Simulation summary

When SiClN(CH₃)₂* → N(CH₃)₂* + SiCl* on the Mo/Si-terminated tetragonal MoSi₂(110) surface is calculated with rev-vdW-DF2 (remark: not checked against measurements), the surface reaction energy ΔE, each adsorbate in its own cell is 0.37 eV.
We ran ωB97M-V/C-PCM//B3LYP-D4 on the aqueous-phase reaction between H₂O and Al(OH)₂(AsH₂)(H₂O) forming AsH₃ and Al(OH)₃(H₂O) (1 M undissociated species in pure water, implicit solvent only) (remark: checked against only a few measurements) and found that its Gibbs free energy of reaction at 25 °C is -84.5 kJ mol⁻¹.
When the reaction O-Al(OiPr)2* + H2O → O-Al(OH)(OiPr)* + iPrOH (co-reactant's ligand exchange; following O-H* + Al(OiPr)3 → O-Al(OiPr)2* + iPrOH; the grafted Al is bonded to one O and one OH of the surface) on low-cristobalite SiO₂(101) carrying 4.9 single (Q³) SiOH groups per 100 Å² (calculated in a cell of 1.63 square nanometers) is calculated with r²SCAN+rVV10, the energy of the slab's highest occupied state with respect to vacuum after reaction and desorption of any gaseous byproduct is -7.20 eV, the vacuum-aligned lowest empty level of the slab after reaction and purge of any gaseous product is -1.74 eV and the change in outward dipole moment per cell from the pre-reaction to the post-reaction surface (any gaseous product removed) is -0.39 e Å.
When the H_i defect in amorphous In-Ga-Sn-Zn oxide (In:Ga:Sn:Zn = 2:1:1:2) (mean over O sites coordinated by 3 In and 1 Ga) is calculated with r²SCAN (remark: a learned potential made the glass; not checked against measurements), the energy referenced to the average over O sites, charge +1 is 0.07 eV.
We ran r²SCAN+rVV10 on the etch step *InBr + Br2(g) → *InBr-Br + Br (on 1 P), where Br is shared with In (Br2 splitting its Br-Br bond; once the site has reacted with 1 Br2) on bare InP(110) (1.47 nm² cell) (remark: not checked against measurements; a higher saddle may lie on the way; a lower path may exist; the saddle covers only a later part of the step; the saddle covers only part of the step) and found that its reverse reaction barrier is 0.07 eV.
We ran transition-state theory on PBEsol on a single Cr adatom at a B step (with a triangular microfacet) of Pd(111) (remark: the same calculation in r2SCAN+rVV10 missed its lab check on barriers; the adatom is metastable, as it's lower once it enters or rearranges the surface) and found that its rate constant k(25 °C) per path for terrace hops is 9.8e+10 s⁻¹.
When a surface Si atom (bonded to 3 N, and to N of the adsorbate; 0.2 Å below the adsorbate-free surface's top heavy atom; Si-N 1.73 to 1.76 Å, Si-adsorbate N 1.74 Å) beside intact adsorbed SiH2(NHtBu)2 on bare β-Si3N4(0001) (coverage 0.67 per nm²) is calculated with PBEsol ΔSCF on r²SCAN+rVV10 geometries (remark: its lab check passed, but had no case like this; the surface is metastable, as it has a lower form; partly dissociated, with a bond stretched by over 18%; at best metastable, as a reacted form is lower), the BE(Si 2p3/2) relative to E_vac of the surface prior to adsorption (single-line experimental calibration) is 107.22 eV and the Si 2p3/2 CLS relative to the substrate component is 0.50 eV.
When the surface reaction cyclo[CCHCHCHCHCH](ads) → cyclo[CCCHCHCHCH](ads) + H(ads) on Rh(100) is calculated with rev-vdW-DF2, the C–H distance in the transition state, breaking bond is 1.58 Å, the imaginary frequency of the transition state (magnitude, rigid slab) is 758 cm-1, the Q_ads^TS (Bader, net) is -0.32 e and the zero-point energy contribution to the forward activation barrier is -0.12 eV.
When Ag at an interstitial site (Agᵢ) in ordered Hf₀.₅Zr₀.₅O₂ [P2₁, No. 4] (atomically ordered alloy) is calculated with r²SCAN with HSE06 band edges (remark: a further charge may be stable; a lower state may be missing; the carriers may be the host's own; the guest may have taken a host atom's site), the lower end of the stable charge-state range is -1 e.
When Cd on Ge's site in Ge4Se3S [P-1] (an ordered alloy, on the 2i site with 1 S + 2 Se neighbours at a mean 2.53 Å, with the pure elements as reservoirs) is calculated with HSE06 (remark: not checked against measurements), the formation energy (EF = Eg/2) is -0.38 eV, the preferred defect charge q with the electron chemical potential at mid-gap is 0.00 e, the E_f(q = 0, EF = E_VBM) is -0.38 eV and the E_f(q = -2, EF = E_VBM) is 2.10 eV.
When an O atom (bonded to 3 In and 1 Zn; to 4 In without the defect; 3.74 Å from the defect) at interstitial H (charge -1; as H on metal; nearest metals Zn at 1.6 Å, Zn at 1.8 Å, Zn at 3.0 Å, Zn at 3.6 Å and Ga at 3.7 Å) in amorphous 3:1:2 indium-gallium-zinc oxide is calculated with LAK on r²SCAN geometries (remark: such values missed their lab check; a learned potential made the glass; usually not the lowest form at this charge; includes a lasting rearrangement of the glass), the nuclear quadrupole coupling constant C_Q of ¹⁷O is 2.10 MHz.
When a C atom (in C11H10Co2O5; bonded to O and Co, and to Pt of the surface; one of 3 alike) of the adsorbed product of the step CCTBA → CO* + C11H10Co2O5* (CCTBA dissociates at its Co-C bond) on bare Pt(111) (coverage 0.94 per nm²) is calculated with r²SCAN ΔSCF on r²SCAN+rVV10 geometries (remark: its lab check passed, but had no case like this; the program warned about the relaxation's electronic state; the product may have lower forms), the C 1s core-level binding energy (CLBE, Fermi-level reference, aligned to one measured peak) is 285.75 eV.
When an In atom (neighbours O at 2.11, 2.13, 2.17, 2.17, 2.21 and 2.24 Å; nearest metal Ga at 2.92 Å) in amorphous 2:1:3 indium-gallium-zinc oxide (pristine structure from quench run 3) is calculated with r²SCAN (remark: not checked against measurements; a learned potential made the glass), the ΔEB(In 1s, initial state) with respect to the pristine-film In average is -0.13 eV.
We ran r²SCAN+rVV10 on the reaction O-AlMe2* + N2O → O-AlMe(OMe)* + N2 (oxidant's insertion; following O-H* + AlMe3 → O-AlMe2* + CH4; the grafted Al is bonded to one O and one OH of the surface) on hydroxylated α-Al₂O₃(0001) with 15.3 bridging OH/nm² (cell cross-section 1.37 nm² parallel to the surface) (remark: not checked against measurements) and found that its reactant adsorption energy (negative if bound) is -0.35 eV, its reaction energy ΔE, separated reactants → separated products is -3.21 eV, its best-site reaction energy including product desorption, from separated reactants to separated products (best of the sites found) is -3.45 eV, its ΔE_rxn from the separated reactants to the adsorbed products, prior to desorption is -3.39 eV and its energy of desorption of the gaseous product is 0.19 eV.
We ran HISS on an N vacancy near the interface of SiO2 on GaN(1-100) (1.8 Å into the GaN from interface 2, at a site bonded to 4 Ga) (remark: one site in one model; the defect moves or rebonds away from this site; a charge may be bound only by the small cell; the same calculation in HSE06 missed its lab check) and found that its thermodynamic charge transition level ε(+3/+1) referenced to the GaN valence band maximum is 1.46 eV.
When an Al atom (bonded to 5 O at 1.79 to 2.12 Å; bonded to the added O; 2.7 Å into the amorphous Al2O3 from the interface) at interstitial O (charge 0; 2.9 Å into the amorphous Al2O3 from the interface) in a stack of non-crystalline Al₂O₃ layer over a non-crystalline InGa₃Zn₂O₈ underlayer is calculated with HSE06 (remark: one small model of the interface; includes a wider rearrangement of the stack), the q_IAO(Al) in the ground state is 1.32 e.
We ran HSE06 ΔSCF on r²SCAN+rVV10 geometries on a surface Ti atom (bonded to 5 O, and to O of the adsorbate; 0.6 Å below the adsorbate-free surface's top heavy atom) beside intact adsorbed AlMe2(OiPr) on clean anatase TiO₂(101) surface (adsorbed at an areal density of 0.86/nm²) (remark: its lab check passed, but had no case like this; less sure, as electrons probably drifted into a level that the hole pulls down; less sure for a transition metal in a compound) and found that its Ti 2p3/2 CLS relative to the substrate component is -0.01 eV.
When one Ti atom dissolved in the fluorosilicate dielectric (SiOF) with 7% F (charge state q = 0, lowest-energy site per supercell, averaged over supercells) is calculated with HSE06 on r²SCAN geometries (remark: not checked against measurements; the glass is a bond-switching model), the solution energy relative to a free Ti atom is -2.26 eV.
When cleavage of SiH₂(SiH₃)-H at the Si-H bond by HF in the presence of H₃O⁺ in aqueous solution, as a model of silicon (explicit solvation by 3 extra waters, 1 molar etchant in preassociated form, direct channel, not via an adduct) is calculated with DLPNO-CCSD(T)/CBS//B3LYP-D4 plus ωB97M-V/SMD solvation (remark: this method missed its lab check), the ΔG‡ at 25 °C (maximum rise in G from the reactants or any prior minimum) is 108.9 kJ mol⁻¹ and the log10 of the per-bond transition state theory rate in s⁻¹ at 25 °C with 1 M preformed etchant complex is -6.3.
We ran r²SCAN on Sn on Hf's site next to interstitial Li in monoclinic HfO2 [P21/c] (net spin 0 μB at charge +1 and 1 μB at charge 0) (remark: one charge is never the lowest (negative U); the host also self-traps holes; such values missed their lab check) and found that its PL FWHM (0 K, hole capture, initial charge 0) is 0.59 eV.
We ran r²SCAN+rVV10 on Ru(10-10) + 13.1 Br/nm² (adsorbed on the bare surface) (simulation cell with a 0.92 nm² cross-section parallel to the surface) (remark: a rebuilt layer, which a real surface needn't reach; r2SCAN+rVV10's magnetism here may be an artefact; this method missed its lab check on level shifts) and found that its work function is 6.12 eV and its ΔWF vs. unmodified surface is 1.26 eV.
We ran rev-vdW-DF2 on Al(N(CH₃)₂)2F* → Al(N(CH₃)₂)F* + N(CH₃)₂* on the Al-terminated Ni₂Al₃(10-11) surface (remark: this method missed its lab check) and found that its activation barrier relative to the adsorbed reactant is 0.88 eV and its transition-state energy relative to the gas-phase reactant is -2.46 eV.
We ran B3LYP-D4/C-PCM on the second transition state in the aqueous cleavage of the Ge-O bond of Ge(OH)3-OSiH3 (a cluster model of SiGe's oxide) by HF (4 further explicit waters, etchant at 1 mol/L, associative path; at this point: H transfer) and found that its length of the Ge–O bond to the leaving group is 1.958 Å and its modulus of the imaginary frequency ωi is 498 cm-1.
When the H-F pair (Hᵢ–F_O) in zircon-type hafnium(IV) silicate (charge +1, spin 1/2, about C1 symmetry, nucleus: O with 1 Si at 1.64 Å and 2 Hf at 2.14 to 2.27 Å, 2.19 Å from the atom with the most spin) is calculated with DD-PBE0 on HSE06 geometries (remark: this charge is never the stable one; the sign means little, as η is near 1), the e²qQ/h for ¹⁷O is -3.05 MHz.
We ran RPBE on r²SCAN geometries on the Sb PKA in diantimony tritelluride (tetradymite structure, recoiling atom with 6 Te bonds, 140-atom supercell, 0 K, at the r2SCAN+rVV10 lattice, about 3° off the direction of one bond, heading into that neighbour, 3° from the nearest bond, 54° from the c axis, trajectory line 0.1 Å from the Te atom 3.0 Å ahead, single trajectory, PKA energy 14.3 eV) (remark: not checked against measurements) and found that its excess energy of the relaxed damaged cell over the undamaged cell is 3.15 eV.
When gaseous Cu(hfac)2(C4H4N2) (C4H4N2 has SMILES c1cncnc1) (of the crystal in space group I41cd, Z = 8 (primitive cell)) is calculated with rev-vdW-DF2, the dipole moment is 6.55 D, the mean Cu–O bond distance is 1.958 Å and the mean Cu–N bond distance is 2.004 Å.
We ran rev-vdW-DF2//r²SCAN+rVV10 on the reaction BCl3(g) → BCl2* + Cl* (dissociative adsorption; BCl2 goes to the Ge rest atom and Cl to the Ge adatom) at an adatom and the nearest rest atom (bare Ge and bare Ge) on clean adatom-covered Ge(111)-(2×2) surface (cell cross-section 1.66 nm² parallel to the surface) (remark: not checked against measurements) and found that its reactant adsorption energy (negative if bound) is -0.84 eV and its reaction energy ΔE, separated reactants → product is -0.69 eV.
We ran DD-PBE0 on HSE06 geometries on Ca on Al's site next to Zr on Al's site in wurtzite AlN [P63mc] (charge -1, spin 1/2, about Cs symmetry, nucleus: N with 2 Al at 1.81 Å, 1 Zr at 2.09 Å and 1 Ca at 2.21 Å, 2.09 Å from the atom with the most spin) and found that its isotropic hyperfine parameter A_iso of ¹⁴N is -0.90 MHz, its ¹⁴N dipolar HFCC A_dip (A∥ = A_iso + 2A_dip) is 1.79 MHz, its quadrupolar coupling constant CQ for nitrogen-14 is -1.08 MHz and its integrated spin magnetization in the atom's Voronoi volume is 0.050 electrons.
We ran r²SCAN+rVV10 on an N atom (bonded to 2 C and Ti; one of 2 alike) of intact adsorbed Ti(NMe2)4 on Al(111) (clean surface) (adsorbed at an areal density of 0.91/nm²) (remark: partly dissociated, with a bond stretched by over 18%) and found that its N-C bond distance is 1.45 Å, its N-Ti bond distance is 1.91 Å and its vertical distance above the highest heavy atom of the adsorbate-free surface is 4.0 Å.
We ran rev-vdW-DF2 on the reaction Ni(tmeda)Cl2* → NiCl2* + tmeda* on Al/Ni-terminated NiAl(110) precovered with 5.5 C2H5 per nm² (1.64 nm² cell, tmeda: tetramethylethylenediamine) (remark: this method missed its lab check on clean surfaces' barriers; the layer has a lower arrangement that the search missed; the search may have missed a lower arrangement of the layer; DFT didn't follow the whole path) and found that its activation barrier relative to the adsorbed reactant is 0.71 eV.
When an extra Ag atom in amorphous phosphosilicate with eight Si per P (charge state q = 0, lowest-energy site per supercell, averaged over supercells) is calculated with r²SCAN+rVV10 on r²SCAN geometries (remark: not checked against measurements; the glass is a bond-switching model), the solution energy referenced to bulk Ag is 2.60 eV and the solution energy relative to a free Ag atom is -0.57 eV.
We ran HSE06 on r²SCAN geometries on a Zn atom (bonded to 4 O; 3.70 Å from the defect) at an O vacancy (charge +2; the missing O was bonded to 4 Zn; nearest metals Zn at 2.0 Å, Zn at 2.2 Å, Zn at 2.6 Å, Zn at 2.9 Å and Zn at 3.3 Å) in gallium zinc oxide (amorphous, 1 Ga per 5 Zn) (remark: such values missed their lab check; a learned potential made the glass) and found that its ⁶⁷Zn C_Q is -30.8 MHz.